Computed values

When tetragonal MnPRb (space group P4/nmm) is calculated with r2SCAN+rVV10, the elastic shear modulus is 21 GPa and the elastic modulus is 51 GPa.

When monoclinic FeMgO<sub>6</sub>SrY (space group Pc) is calculated with r2SCAN+U, the elastic shear modulus is 84 GPa and the elastic modulus is 213 GPa.

We ran r2SCAN+U on orthorhombic O<sub>4</sub>RuW (space group P2<sub>1</sub>2<sub>1</sub>2) and found that its elastic shear modulus is 137 GPa and its elastic modulus is 348 GPa.

When monoclinic Ga<sub>7</sub>Zn (space group Pm) is calculated with r²SCAN, the elastic shear modulus is 39 GPa and the elastic modulus is 98 GPa.

We ran r²SCAN on monoclinic Al<sub>2</sub>GeO<sub>5</sub> (space group C2/c) and found that its elastic shear modulus is 138 GPa and its elastic modulus is 347 GPa.

We ran r2SCAN+U on CaBiFeTiO6 (space group R3) and found that its elastic shear modulus is 67 GPa and its elastic modulus is 173 GPa.

We ran r²SCAN on CaPbLuTaO6 (space group P21) and found that its elastic shear modulus is 67 GPa and its elastic modulus is 174 GPa.

When Hf2ZrTi2N5 (space group I4/mmm) is calculated with r²SCAN, the elastic shear modulus is 171 GPa and the elastic modulus is 425 GPa.

We ran r²SCAN on rhombohedral MgO<sub>2</sub>Zn (space group R-3m) and found that its elastic shear modulus is 92 GPa and its elastic modulus is 236 GPa.

We ran r²SCAN on orthorhombic AsMgPSn (space group I2<sub>1</sub>2<sub>1</sub>2<sub>1</sub>) and found that its elastic shear modulus is 27 GPa and its elastic modulus is 71 GPa.

We ran r²SCAN on monoclinic Ba<sub>2</sub>InSb<sub>3</sub>Te (space group Cm) and found that its elastic shear modulus is 21 GPa and its elastic modulus is 53 GPa.

We ran r2SCAN+rVV10 on monoclinic HfS<sub>6</sub>Tb<sub>3</sub> (space group P2<sub>1</sub>/m) and found that its elastic shear modulus is 46 GPa and its elastic modulus is 120 GPa.

We ran r2SCAN+rVV10 on rhombohedral CaIn<sub>2</sub>Se<sub>2</sub> (space group R-3m) and found that its elastic shear modulus is 24 GPa and its elastic modulus is 59 GPa.

When monoclinic EuNb<sub>4</sub>O<sub>8</sub>Sr<sub>2</sub>Te (space group P2<sub>1</sub>/m) is calculated with r²SCAN, the elastic shear modulus is 57 GPa and the elastic modulus is 147 GPa.

When orthorhombic OSn (space group Pmn2<sub>1</sub>) is calculated with r2SCAN+rVV10, the elastic shear modulus is 15 GPa and the elastic modulus is 37 GPa.

We ran r²SCAN on α-NaO<sub>3</sub>V (space group C2/c) and found that its elastic shear modulus is 21 GPa and its elastic modulus is 52 GPa.

When monoclinic B<sub>4</sub>Hf<sub>3</sub>ReTaW (space group Pm) is calculated with r²SCAN, the elastic shear modulus is 185 GPa and the elastic modulus is 445 GPa.

When orthorhombic AuSi<sub>3</sub>Sr<sub>2</sub> (space group Fddd) is calculated with r²SCAN, the elastic shear modulus is 52 GPa and the elastic modulus is 126 GPa.

When monoclinic FMo<sub>3</sub>O<sub>11</sub>V (space group Pc) is calculated with r²SCAN, the elastic shear modulus is 30 GPa and the elastic modulus is 72 GPa.

When monoclinic Ag<sub>2</sub>O<sub>2</sub>Zn (space group P2<sub>1</sub>/c) is calculated with r²SCAN, the elastic shear modulus is 22 GPa and the elastic modulus is 59 GPa.

We ran r2SCAN+rVV10 on tetragonal GeSi<sub>3</sub> (space group P-4m2) and found that its elastic shear modulus is 66 GPa and its elastic modulus is 160 GPa.

We ran GGA-PBEsol on orthorhombic Pt<sub>4</sub>TiV (space group Pmmm) and found that its elastic shear modulus is 114 GPa and its elastic modulus is 299 GPa.

We ran r2SCAN+rVV10 on trigonal HfO<sub>6</sub>Se<sub>2</sub> (space group P-3) and found that its elastic shear modulus is 24 GPa and its elastic modulus is 55 GPa.

When trigonal CNRe<sub>3</sub> (space group P-3m1) is calculated with r²SCAN, the elastic shear modulus is 229 GPa and the elastic modulus is 578 GPa.